Calculated properties

MgO3Ti2(01-15) surface (R-3m); r2SCAN; work function 2.52 eV
Au2N2Ta3(0001) surface (P63/mmc); r2SCAN; work function 4.55 eV
Ca3Ag2Al7 (R-3m), (10-11) surface; r2SCAN; work function 3.06 eV
LuNi(0 0 1) surface (Pnma), no spin; r2SCAN; work function 3.23 eV
Ni2Si2Ti(1 1 2) surface (I4/mmm); r2SCAN; work function 4.79 eV
Ni20Zn3B6 (Fm-3m), (100) surface, no spin; r2SCAN; work function 4.67 eV
L21 Co2GeTi(2 1 1) surface; r2SCAN; work function 3.90 eV
GaSi5W3(2 0 1) surface (C2); r2SCAN; work function 4.52 eV
Pt3Rh7Sn2(0001) surface (P-3m1); r2SCAN; work function 5.01 eV
BCo2Fe(1 0 1) surface (Pnma); r2SCAN; work function 4.34 eV
Fe3Ga2Mn4(0 0 1) surface (P-1); r2SCAN; work function 4.20 eV
tantalum diarsenide(2 0 -1) surface (C2/m); r2SCAN; work function 5.10 eV